DFT results

When a 2D sheet of InGaS2 (P6_3mc, No. 186) (N = 3 layers) is calculated with DFT-LDA (remark: doubtful), the conduction band minimum below the vacuum level is 5.42 eV.